First-principles data

NaFeGe2O6 (C2/c), (110) surface, 13.1 Å film by DFT-PBEsol (remark: not the ground state) → largest spin moment on one atom 3.845 μB
Ti2NbC (C2/m, no. 12) by HISS → calculated band gap 0.00 eV
rhombohedral Ba2BiTaO6, niobium incorporated on the barium sublattice, site fraction 1/6 by DFT-r2SCAN → net spin moment of the cell 1 μB, largest spin moment on one atom 0.144 μB
Cu2HgO4 (I41/amd), neutral H interstitial, 28-atom cell, from the pure elements by DFT-HSE06 (remark: doubtful: it includes the strain energy of another functional's geometry) → formation energy -0.67 eV
Pd8Cu (I4/mmm, no. 139), (110) facet, thickness t = 11.5 Å by DFT-HSE06 (remark: doubtful: it includes the strain energy of another functional's geometry) → surface energy 1.46 J/m2
MnFeAl (P4/nmm), (100) surface, 4.2 Å film by DFT-PBEsol → work function 3.92 eV
delafossite LaCuO2 by PBEsol+U → calculated widest gap near the Fermi level 2.412 eV, calculated gap between filled and empty levels 2.412 eV
Hf2NbMoC4 (R3m) by DFT-PBEsol → volume 11.3 Å³/atom
In2S2Se (R-3m), sheet, 1 layer by HSEsol → calculated smallest direct gap 1.589 eV, hole mass (harmonic mean over directions) 0.698 m_e
Ti3GeC (Cmcm), (110) surface, 12.1 Å film by DFT-PBEsol → surface energy 2.74 J/m2
InAlAsSb (P3m1) by DFT-PBEsol → calculated gap between filled and empty levels 0.000 eV
ScZrTe (P4/nmm, no. 129), (100) facet, thickness t = 12.2 Å by vdW-DF → density of states within about 0.2 eV of the Fermi level 0.869 states/eV per atom
Sc2SbO2 (I4/mmm, no. 139), bismuth incorporated on the antimony sublattice, site fraction 1/5 by DFT (LDA) (remark: doubtful: it includes the strain energy of another functional's geometry) → substitution energy 0.11 eV
Mn3Si (Fm-3m, no. 225) by DFT-r2SCAN → lattice constant a 5.572 Å, mean distance to the nearest neighbour 2.413 Å, mean distance from Si to its 8 nearest neighbours 2.413 Å [measured: a = 5.728 Å (DO3, powder, X-ray diffraction)]
RhCo2Pt (I-4m2, no. 119) by r²SCAN+rVV10 → magnetic moment 1.32 μB/atom
K3MoO3F3 (R3) by MACE-MPA-0 (machine-learned potential) → bulk modulus 24 GPa
RuAsSe (P2_1, no. 4), (001) facet, thickness t = 8.5 Å by r²SCAN+rVV10 → calculated band gap 0.00 eV
LiMnAsO5 (P-1), neutral Li vacancy, 32-atom cell by DFT-r2SCAN → calculated widest gap near the Fermi level 0.798 eV, calculated gap between filled and empty levels 0.609 eV
Nb2IrPd, slab cut parallel to the (110) plane, about 8 Å thick, with titanium in place of the outermost niobium by DFT-PBEsol → work function 4.18 eV
TiTa2NbMo4 (R-3m, no. 166) by HSE12 → density of states within about 0.2 eV of the Fermi level 0.823 states/eV per atom
Zr4AlN2 (Cmcm, no. 63), neutral zirconium vacancy defect (3-fold site), 28-atom host supercell by DFT-PBEsol (remark: doubtful: it relaxed to a cell whose proportions differ from the given one's by over 8%) → density of states within about 0.4 eV of the Fermi level 0.419 states/eV per atom
MgYAl4 (Immm), (100) surface, 8.9 Å film by DFT-r2SCAN → mean distance to the nearest neighbour 2.794 Å, distance between the film's outermost nuclei 6.969 Å, shortest distance between two atoms 2.647 Å
Ag5Cu (Cm, no. 8), (010) facet, thickness t = 8.5 Å by DFT-PBEsol → density of states within about 0.2 eV of the Fermi level 0.289 states/eV per atom
TiVAl2 (I4/mmm), (100) surface, 7.7 Å film by DFT-HSE06 → calculated band gap 0.00 eV